Simulation summary

r2SCAN+rVV10 predicts that diamond(100)-(2×1), with one H on each dimer atom, after adsorbing 2.0 O per nm² (surface unit cell of 1.01 nm²) (remark: a rebuilt layer, which a real surface needn't reach) has a mean Bader charge of added O bonded to 2 C of -1.11 e and a mean O-C bond distance for added O coordinated to 2 C of 1.427 Å.
r2SCAN+rVV10 gives initially bare Mo(211), after adsorbing 16.5 S per nm² (0.97 nm² cell) (remark: a rebuilt layer, which a real surface needn't reach; r2SCAN+rVV10's magnetism here may be an artefact) a mean Bader charge of added S bonded to 3 Mo of -0.80 e and a mean S-Mo bond distance for added S coordinated to 3 Mo of 2.435 Å.
r2SCAN+rVV10 gives O-covered ZrN(100) at a coverage of 2.4 O atoms/nm², starting from the clean surface (surface unit cell of 0.84 nm²) (remark: a rebuilt layer, which a real surface needn't reach) a mean Bader charge of added O bonded to 2 Zr of -1.22 e and a mean O-Zr bond distance for added O coordinated to 2 Zr of 1.996 Å.
r2SCAN+rVV10 gives Br-for-H exchanged 4H-SiC(0001) (6.1 per nm²) starting from one H on every top Si (surface unit cell of 0.98 nm²) (remark: on the hexagonally stacked one of this polytype's two terraces) a mean Bader charge of added Br bonded to 1 Si of -0.69 e and a mean Br-Si bond distance for added Br coordinated to 1 Si of 2.230 Å.
r2SCAN+rVV10 gives Cl-terminated Ge(100)-(2×1), one Cl per dimer atom, after substituting F for 0.8 Cl per nm² (surface unit cell of 1.28 nm²) a mean Bader charge of added F bonded to 1 Ge of -0.70 e and a mean F-Ge bond distance for added F coordinated to 1 Ge of 1.738 Å.
r2SCAN+rVV10 gives a rearranged form of bare monoclinic ZrO2(001), after adsorbing 5.6 HF per nm² (1.07 nm² cell) (remark: a rebuilt layer, which a real surface needn't reach) a mean Bader charge of added F bonded to 2 Zr of -0.77 e and a mean F-Zr bond distance for added F coordinated to 2 Zr of 2.152 Å.
r2SCAN+rVV10 gives Ag(111) slab, initially bare, with S surface coverage of 10.4 atoms per square nanometre (surface unit cell of 0.86 nm²) (remark: a rebuilt layer, which a real surface needn't reach) an average net charge from Bader analysis per added S atom coordinated by 6 Ag and located over 0.6 Å lower than at least one of them of -0.70 e and an average d(S–Ag) (added S bound to 6 Ag, one or more of which sit over 0.6 Å above it) of 2.644 Å.
r2SCAN+rVV10 gives initially clean Cu2O(111) with 4.8 adsorbed HBr molecules per nm² (surface unit cell of 1.24 nm²) (remark: a rebuilt layer, which a real surface needn't reach) a mean Bader charge of added H bonded to 1 O of 0.62 e and a mean H-O bond distance for added H coordinated to 1 O of 0.997 Å.
r2SCAN+rVV10 gives bare TiO2-terminated tetragonal SrTiO3(001) after adsorption of 2.5 HF per nm² (surface unit cell of 1.21 nm²) (remark: a rebuilt layer, which a real surface needn't reach) a mean Bader charge of added H bonded to 1 O of 0.59 e and a mean H-O bond distance for added H coordinated to 1 O of 0.966 Å.
r2SCAN+rVV10 gives the β-Si3N4(0001) surface bearing 6.0 OH and 6.0 NH per nm², with 0.7 HF per nm² adsorbed (surface unit cell of 1.50 nm²) (remark: the starting surface has a lower form) a mean Bader charge of added H bonded to 1 O of 0.64 e and a mean H-O bond distance for added H coordinated to 1 O of 0.982 Å.
r2SCAN+rVV10 gives F/O/W(110) (21.2 F nm⁻² adsorbed after ½ ML O in threefold hollows with 2×1 order) (surface unit cell of 1.13 nm²) (remark: a rebuilt layer, which a real surface needn't reach) a mean Bader charge of added F bonded to 1 W of -0.59 e and a mean F-W bond distance for added F coordinated to 1 W of 1.845 Å.
r2SCAN+rVV10 predicts that the OH-terminated Si(111) face (OH:Si = 1:1 in the top layer) after 0.9 OH per nm² are replaced by Cl (surface unit cell of 1.15 nm²) has a mean Bader charge of added Cl bonded to 1 Si of -0.78 e and a mean Cl-Si bond distance for added Cl coordinated to 1 Si of 2.109 Å.
r2SCAN+rVV10 predicts that cubic TaN(100) from a bare start, with 7.8 N per nm² substituted, each by 2 O (surface unit cell of 0.77 nm²) (remark: a rebuilt layer, which a real surface needn't reach; r2SCAN+rVV10's magnetism here may be an artefact; the slab may be too thin; the starting surface has a lower form) has a mean Bader charge of added O bonded to 2 Ta of -1.20 e and a mean O-Ta bond distance for added O coordinated to 2 Ta of 1.936 Å.
r2SCAN+rVV10 gives the pristine monoclinic WO3(001) slab after swapping 1.8 O atoms per nm² for 2 F atoms each (surface unit cell of 1.08 nm²) a mean Bader charge of added F bonded to 1 W of -0.61 e and a mean F-W bond distance for added F coordinated to 1 W of 1.866 Å.
r2SCAN+rVV10 predicts that initially bare Ir(111), after adsorbing 1.3 O per nm² (0.76 nm² cell) has a mean q_Bader of added O (fcc hollow, bonded to 3 Ir) of -0.81 e and a mean O–Ir bond distance for O adsorbed in an fcc hollow and coordinated to 3 Ir of 2.041 Å.
r2SCAN+rVV10 predicts that GaN(10-10), with one F on each top Ga and one H on each top N, after replacing 3.0 N per nm² by 3 F each (0.99 nm² cell) (remark: a rebuilt layer, which a real surface needn't reach) has a mean Bader charge of added F bonded to 2 Ga of -0.75 e and a mean F-Ga bond distance for added F coordinated to 2 Ga of 1.956 Å.